The [011]-oriented step edge on the aluminum-terminated (100) face of RuAl (Pm-3m) (unreconstructed, one layer high, from the vicinal (5 -1 1) surface with terraces 10.5 Å wide, third lowest-energy edge termination in PBEsol at midway chemical potentials, whose least coordinated atom is Al with 7 neighbours, with 1 fewer Al atom per period than the crystal and its terraces would have, for the Al atom with 12 neighbours within 3.09 Å) was studied in PBEsol, where its outward relaxation perpendicular to the vicinal surface relative to the bulk-terminated position equals -0.06 Å and its average change from bulk in the lengths of bonds to neighboring atoms equals -1.0 %.

Within ωB97M-V//r2SCAN+rVV10, the reaction In(NMe2)2* + F* + Ga(NMe2)3(g) → In(NMe2)3* + GaF(NMe2)2(g) at a top In atom (originally bonded to 6 F) on (01-12) InF<sub>3</sub> surface (1.17 nm^2 surface supercell) (remark: not checked against measurements; a state may be metastable) is found to have a ΔE<sub>rxn</sub> for the ligand-uptake step of 0.17 eV.

Within HSE06 ΔSCF on r2SCAN+rVV10 geometries, an O atom (in C8H10O2Ru; bonded to C; one of 2 alike) of the adsorbed product of the step Ru(dmbd)(CO)3 → Ru(dmbd)(CO)2* + CO (dmbd = 2,3-dimethylbutadiene) on β-Si<sub>3</sub>N<sub>4</sub> (0001) with surface densities of 6.0 nm⁻² for NH<sub>2</sub> and 6.0 nm⁻² for NH (adsorbed at an areal density of 0.67/nm²) (remark: its lab check passed, but had no case like this; the product may have lower forms) is found to have an E<sub>B</sub>(O 1s) (adsorbate-free surface E<sub>vac</sub> = 0, calibrated to one experimental line) of 536.62 eV.

An O atom (bonded to 2 In and 1 Ga; 2.83 Å from the defect) at interstitial H (charge -1; as H on metal; nearest metals Zn at 1.7 Å, In at 1.8 Å, Zn at 2.9 Å, Ga at 3.2 Å and In at 3.4 Å) in a-InGaZnO<sub>4</sub> (cooling rate 270 K/ps) was studied in LAK on r2SCAN geometries (remark: such values missed their lab check; a learned potential made the glass; usually not the lowest form at this charge; includes a lasting rearrangement of the glass), where its ¹⁷O QCC (C_Q) equals 4.26 MHz.

Within rev-vdW-DF2, Co(CH2CHCH2)(CO)3 adsorbed on Co/Si-terminated CoSi(100) (remark: this method missed its lab check on binding energies; some starts fell apart, so it may be short-lived) is found to have a ΔG<sub>ads</sub> (harmonic approximation, 200 °C, 10 Pa) of -0.48 eV, a ΔG<sub>ads</sub> (harmonic approximation, 300 °C, 10 Pa) of -0.16 eV and a ΔG<sub>ads</sub> (harmonic approximation, 400 °C, 10 Pa) of 0.15 eV.

Within r2SCAN + SOC + a Boltzmann size-effect model, CaPd<sub>5</sub> (P6/mmm) (single-crystalline, specularity parameter p = 0, average over crystal orientations) (remark: not checked against measurements; its bulk resistivity comes from a calculation that missed its lab check) is found to have a 295 K resistivity of a 5 nm-thick film of 33.0 uOhm cm, a 295 K resistivity of a 10 nm-thick film of 27.2 uOhm cm, a 295 K resistivity of a 20 nm-thick film of 24.3 uOhm cm and a 295 K resistivity of a 50 nm-thick film of 22.6 uOhm cm.

An interstitial silver atom (Ag<sub>i</sub>) in bixbyite In<sub>2</sub>O<sub>3</sub> was studied in G0W0 from r2SCAN + r2SCAN relaxation energies (remark: a lower state may be missing; less sure for a partly filled d or f shell; the host's gap may be too narrow; not converged with the cell's size; not checked against measurements), where its ε(+2/+1) − E<sub>v</sub> equals 0.68 eV.

Within LAK on r2SCAN geometries, an In atom (bonded to 6 O at 2.13 to 2.24 Å) in non-crystalline In–Ga–Zn oxide with [In]:[Ga]:[Zn] = 1:3:2 (melt-quench model no. 4, without defects) (remark: such values missed their lab check, which had only other elements; a learned potential made the glass; the sign means little, as η is near 1) is found to have a QCC C_Q for In-115 of 142 MHz.

aniline adsorbed on Ir(111), with a quarter layer of O in fcc hollows (2×2) (not dissociated, surface concentration 0.98E14 cm-2) was studied in r2SCAN+rVV10 (remark: a bond of the surface opens), where its net QTAIM charge of the adsorbate equals 0.62 e and its work function change upon adsorption equals -1.64 eV.

An interstitial chlorine atom (Cl<sub>i</sub>) in HfSiO<sub>4</sub> (I4<sub>1</sub>/amd) was studied in DD-RSH-CAM (remark: a lower state may be missing; this method missed its lab check on levels), where its ZPL energy for electron capture by the 0 charge state equals 5.01 eV, its Franck–Condon shift for electron capture at charge 0 equals 1.98 eV, its avg. phonon energy (e⁻ capture at q = 0) equals 63 meV, its lower bound on the HR factor for electron capture at charge 0 equals 31.6, its classical activation energy for non-radiative electron capture by a centre of charge 0 equals 1.16 eV and its luminescence peak if a centre of charge 0 captures an electron radiatively equals 3.03 eV.

Within HSE06, germanium substituting for nitrogen (GeN) in w-AlN (charge +1, spin 1, about Cs symmetry, nucleus: N with 4 Al at 1.88 to 1.91 Å, 3.24 Å from the atom with the most spin) is found to have a l = 1 component of the spin population in the atom's PAW sphere of 0.032 electrons.

Within r2SCAN+rVV10//rev-vdW-DF2, RuO3 adsorbed on Ru(0001) (remark: the same calculation in rev-vdW-DF2 missed its lab check) is found to have an adsorption energy ΔE<sub>ads</sub> (exothermic negative) of -5.59 eV and a formation energy w.r.t. Ru(s) + H<sub>2</sub>O(g) + H<sub>2</sub>(g) of 1.11 eV.

Within ωB97X-D3(BJ), the product complex of the gas-phase reaction RuO4 + Si(OSiH3)3 → RuO3 + Si(O)(OSiH3)3 (doublet; second reactant: a molecular model of an E′ centre, which is a threefold Si with an unpaired electron; surface modeled: silica) is found to have an entropy relative to the separated reactants at 298 K and 1 bar of -181.6 J/(mol K), an overall charge on the first reactant's atoms by Hirshfeld (stockholder) partitioning of -0.12 e and a net spin population on the first reactant fragment of 0.98.

the reaction cyclo[C(O)CHCHCHCHCHCHCH]* → cyclo[C(O)CCHCHCHCHCHCH]* + H* on Cu(111) was studied in RPBE//rev-vdW-DF2 (remark: not checked against measurements), where its ΔE<sub>r</sub> (each adsorbed species calculated separately) equals 0.71 eV.

Within HSE06, wurtzite AlN alloyed with Yb at 16.7% of the cation sites (σ = 0, single SQS configuration, Al<sub>40</sub>Yb<sub>8</sub>N<sub>48</sub>) (remark: the same calculation in r2SCAN+rVV10 missed its lab check) is found to have a k_t² of 11.4 %.

wurtzite AlN alloyed with B at 25% of the cation sites (σ = 0, single SQS configuration, Al<sub>36</sub>B<sub>12</sub>N<sub>48</sub>) was studied in LDA, where its basal-plane static dielectric constant at fixed strain equals 8.82 and its static dielectric constant parallel to c at constant strain, ε<sub>∥</sub>^S equals 12.98.

Within HSE06-D3(BJ)//r2SCAN+rVV10, the reaction O-[C4H12NSi]* + Hf(MeCp)2Me(OMe) → O-Hf(MeCp)2(OMe)* + [C4H12NSi]Me (Hf(MeCp)2Me(OMe) = methoxo(methyl)bis(methylcyclopentadienyl)hafnium) at a full inhibitor layer of bis(dimethylamino)dimethylsilane (bound by SiMe2(NMe2)2 + H* → SiC4H12N* + C2H7N; 2.1 per nm²) on a-SiO<sub>2</sub> slab with 4.1 surface OH per nm² (simulation cell cross-section 1.45 nm²) (remark: not checked against measurements; one patch of a glass that a learned potential made; the slab has a lower form) is found to have an energy change of reaction from isolated reactants to adsorbed products of -0.17 eV and a reaction energy from the separated reactants to the separated products of -0.23 eV.

BOC(CH<sub>3</sub>)(CHC(CH<sub>3</sub>)(O))_ad → acac_ad + B_ad on rhodium (111) (acac: acetylacetonate) was studied in harmonic transition-state theory on optB88-vdW//rev-vdW-DF2 (remark: the same calculation in rev-vdW-DF2 missed its lab check on barriers; a much lower path may exist), where its base-10 logarithm of the forward reaction rate constant in s⁻¹ at 200 °C equals -3.4, its base-10 logarithm of the forward reaction rate constant in s⁻¹ at 300 °C equals -0.5, its base-10 logarithm of the forward reaction rate constant in s⁻¹ at 400 °C equals 1.5 and its 300 °C reverse rate constant per site at unit coverages, log10(k/s⁻¹) equals 8.0.

the aqueous equilibrium [Y(NH3)(H2O)7]³⁺ ⇌ [Y(NH3)(OH)(H2O)6]²⁺ + H⁺ was studied in r2SCAN-D4/SMD//B3LYP-D4 with 12 explicit outer waters (remark: the same calculation in ωB97M-V/SMD missed its lab check; the method's mean absolute error on like measurements is 2.6 log units), where its ionisation constant pKa at 25 °C equals 3.8.

Within transition-state theory on ωB97M-V//r2SCAN+rVV10, the reaction Hf(NMe2)4 → HfC8H24N4(H)* (in which the surface's O-H bond parts, with what it took from the surface in brackets; Hf(NMe2)4 = tetrakis(dimethylamido)hafnium) at a full inhibitor layer of (dimethylamino)trimethylsilane (bound by SiMe3(NMe2) + H* → SiC3H9* + C2H7N; 2.5 per nm²), less one molecule per cell, on a-HfO<sub>2</sub> slab with 6.7 surface OH per nm² (lateral cell area 1.19 nm², under 10 Pa of gas) (remark: not checked against measurements; from a constrained structure, not a true saddle; one patch of a glass that a learned potential made; the product can fall back, so it assumes a further step that takes 1 s; with estimated vibrations) is found to have a log10 of the net turnover frequency in s⁻¹ at 150 °C, neglecting competing reactions of -3.9, a log10 of the net turnover frequency in s⁻¹ at 250 °C, neglecting competing reactions of -7.1 and a log10 of the net turnover frequency in s⁻¹ at 350 °C, neglecting competing reactions of -9.3.

Within HSE06, an N(Si)2 dangling-bond defect near the interfaces of Si<sub>3</sub>N<sub>4</sub> with the polar faces of GaN (amorphous Si<sub>3</sub>N<sub>4</sub> on GaN(0001) (Ga face), interface no. 1, 3.3 Å from the interface into the Si<sub>3</sub>N<sub>4</sub>) (remark: one site in one model; one charge is only metastable; the glass itself may hold the carrier; this method missed its lab check) is found to have a +1/0 trap level above the GaN valence band edge of 0.15 eV, a (+1/0) charge transition level below the CBM of GaN of 3.06 eV, an ε(+1/0) − E<sub>VBM</sub>, a-Si<sub>3</sub>N<sub>4</sub> of -0.28 eV and a trap depth below the conduction band of amorphous Si<sub>3</sub>N<sub>4</sub>, +1/0 transition of 4.73 eV.

Randomly placed Ta vacancies in TaSi2 (P6222) (3.2 per 100 lattice sites, or 10% of the Ta sites, atoms at rest, averaged over directions) was studied in PBEsol + Kubo-Greenwood (remark: not checked against measurements), where its ρ<sub>res</sub> equals 144 uOhm cm and its concentration-normalised residual resistivity of the defects equals 45 μΩ cm per % of sites.

Within r2SCAN+rVV10, an Al atom (bonded to 2 C and Cl, and to O of the surface) of intact adsorbed AlMe2Cl on bare, unpassivated amorphous Al<sub>2</sub>O<sub>3</sub> (adsorbed at an areal density of 0.90/nm²) (remark: one small patch, and a learned potential made the glass; at best metastable, as a reacted form is lower) is found to have a smallest bond length d(Al–C) of 1.94 Å, a distance from Al to its farthest bonded C neighbor of 1.95 Å, an Al–Cl bond length of 2.41 Å, an Al–O bond length to the surface of 1.81 Å and a height above the topmost non-hydrogen atom of the adsorbate-free surface of 1.7 Å.

Within ωB97M-V without VV10//ωB97X-D3(BJ), gaseous CuH(vtms) (name: hydrido(vinyltrimethylsilane)copper) is found to have a total dipole moment of 4.41 D.

Within rev-vdW-DF2 on r2SCAN+rVV10 geometries, one Ca atom on free-standing pristine monolayer 1T-HfS2 (remark: the same calculation in r2SCAN+rVV10 missed its lab check) is found to have an E<sub>b</sub> at the lowest-energy site, relative to the free atom (positive = bound) of 3.47 eV.

Within r2SCAN+rVV10//rev-vdW-DF2, Al(CH<sub>3</sub>)<sub>2</sub>F* on Al/Ir-terminated IrAl(110) (remark: the same calculation in rev-vdW-DF2 missed its lab check) is found to have an adsorption energy ΔE<sub>ads</sub> (exothermic negative) of -2.40 eV and a formation energy referenced to solid Al and gas-phase CH<sub>4</sub>, HF and H<sub>2</sub> of -2.40 eV.

Within HSE06 on r2SCAN geometries, a metal with a share of the trapped electrons at interstitial H (charge -1; with two electrons trapped on metals) in non-crystalline In–Ga–Zn oxide with [In]:[Ga]:[Zn] = 2:2:1 (remark: such values missed their lab check, which had only other elements; a learned potential made the glass; some sites may ionize in a larger cell; some sites aren't minima in HSE06; some sites include a lasting rearrangement of the glass; most sites are probably less stable than at charge +1) is found to have an average absolute ¹¹⁵In quadrupole coupling constant C_Q over 39 sites occupied by In of 278 MHz, a smallest absolute ¹¹⁵In quadrupole coupling constant C_Q among 39 sites where the atom is In of 112 MHz, a maximum magnitude of the ¹¹⁵In quadrupolar coupling constant C_Q over 39 In sites of 496 MHz, a ¹¹⁵In NQCC (C_Q) magnitude scatter (1σ, N = 39 In sites) of 86 MHz, a ¹¹⁵In C_Q magnitude (mean of the 10 sites with 3 O neighbors) of 325 MHz and a ¹¹⁵In C_Q magnitude (mean of the 18 sites with 4 O neighbors) of 277 MHz.

An interstitial nickel atom (Ni<sub>i</sub>) in diamond cubic Si (uncharged) was studied in PBEsol, where its Ni-Si bond length (3 nearest Si atoms) equals 2.30 Å, its Ni–Si distance (4th to 6th nearest Si atoms) equals 2.39 Å and its 7th shortest Ni–Si interatomic distance equals 3.00 Å.

Within RPBE//rev-vdW-DF2, the reaction MoCpN(CO)* → MoCpN* + CO* on Mo(110) (remark: the top lies below the separated reactants or products) is found to have a forward activation barrier from the adsorbed reactant of 0.61 eV.

Within ωB97M-V//r2SCAN+rVV10, the reaction Al(CH3CN)* + 3 F* → Al vacancy + AlF3(CH3CN)(g) at a top Al atom (originally bonded to 5 F) on α-AlF3(01-12) at its fivefold site (1.92 nm² cell) (remark: not checked against measurements) is found to have an etch product desorption energy of 5.98 eV.

Within PBEsol + Boltzmann transport with a constant relaxation time, C36 TiCr<sub>2</sub> (r2SCAN-optimized geometry) (remark: the same calculation in r2SCAN missed its lab check on Hall coefficients for a constant mean free path; the mean Hall coefficient's sign depends on the scattering that is assumed) is found to have an ordinary low-field Hall coefficient R<sub>H</sub> for B ∥ a at 295 K (negative for electrons) of 0.897 ×10⁻¹⁰ m³/C, a low-field ordinary R<sub>H</sub> (295 K, H ∥ c) of 4.91 ×10⁻¹⁰ m³/C and an ordinary ⟨R<sub>H</sub>⟩ (295 K, B → 0, orientation average) of 2.23 ×10⁻¹⁰ m³/C.

the gas-phase reaction MoOF4 + Si(NH2)(OSiH3)3 → MoO(NH2)F3 + SiF(OSiH3)3 (second reactant: a molecular model of an amino group on oxide; surface modeled: silicon oxynitride) was studied in PW6B95-D3(BJ)//ωB97X-D3(BJ) (remark: not checked against measurements), where its enthalpy of the singlet transition state relative to the separated reactants at 298 K equals -20.3 kJ mol⁻¹.